Calculated properties

According to GW (G0W0 from r2SCAN), an ultrathin sheet of InSbSeTe2 (space group R-3m, no. 166) (2-layer-thick film) has a calculated lowest direct bandgap of 1.208 eV.
According to SevenNet-0 (machine-learned potential), LaMn2GeSi (space group I4mm, no. 107) has a shear modulus (VRH average) of 35.01 GPa, an E_VRH of 93.49 GPa, an elastic stiffness coefficient c11 of 132.7 GPa, an elastic stiffness coefficient c12 of 88.19 GPa, an elastic stiffness coefficient c13 of 74.12 GPa and an elastic stiffness coefficient c33 of 118.1 GPa.
According to BLYP+D3(BJ), the neutral phosphorus vacancy in Al3N2P (space group I-4m2, no. 119) (relative to the pure elements, supercell of 54 atoms) (remark: doubtful: it includes the strain energy of another functional's geometry) has a ΔEf of 1.29 eV.
At the GGA-PBEsol level, Mg5Zr2Ta2 (space group Immm, no. 71) shows a longitudinal sound speed in the polycrystalline material of 4.546 km s⁻¹, a vt (polycrystal) of 2.641 km s⁻¹ and a Debye temperature from elastic constants of 316.9 K.
At the SevenNet-0 (machine-learned potential) level, a (110)-oriented surface of LiSb3O4Cl2 (space group Amm2, no. 38) (5.6 Å thick) (remark: doubtful: the cell's symmetry or starting geometry may have kept it from a lower structure) shows a specific surface energy of 0.33 J/m2.
According to r2SCAN meta-GGA, lanthanum on the strontium site in Sr2ScSbO6 (space group I4/m, no. 87) (1 out of 8) has an a-axis length of 5.680 Å, a cell parameter along the c axis of 8.180 Å, a ⟨dNN⟩ (dopant site, 12-fold coordination) of 2.812 Å and a relative variation of the volume per atom of 1.295 %.
According to r2SCAN+rVV10, zirconium on the scandium site (site 3 of 3) in Sc3InAl3N7 (space group Cm, no. 8) (1 out of 9) has a substitution energy E_sub of 1.40 eV.
At the r2SCAN meta-GGA level, Cs2AgPbBr3Cl3 (space group Fmm2, no. 42) shows a calculated Eg of 0.00 eV.